Calculated properties

Calculations on CoSiO3 (Pmma) with DFT-PBEsol yield a net magnetization of 0.6 μB per atom.
Calculations on intermetallic CrAl (Cmcm) with PBEsol+SOC yield a net magnetization of 0.3 μB per atom.
With BEEF-vdW, we obtain for Co3Nb2O8 (P-1) a net magnetization of 0.7 μB per atom.
With DFT-r2SCAN, we obtain for intermetallic RhCo2Al3 (P4/mmm) a net magnetization of 0.1 μB per atom.
With DFT (LDA), we obtain for ReVS3Te (P3m1) a net magnetization of 0.1 μB per atom.
With r2SCAN+SOC, we obtain for LaFeF6 (Fm-3m) a net magnetization of 0.6 μB per atom.
With DFT-PBEsol, we obtain for CoPt2Fe2 (I4mm) a net magnetization of 1.6 μB per atom.
Calculations on MoAu3 (Pmmn) with DFT-HSE06 yield a net magnetization of 0.8 μB per atom.